Computed values

quartz (SiO2) (space group P3221), B-C pair (B_{Si}–C_{O}), charge +1, C1 symmetry, local vibrational mode: the 3rd highest of 4 | PBEsol at r2SCAN's lattice (remark: its lab check passed, but had no case like this) | ω_harm: 1292 cm⁻¹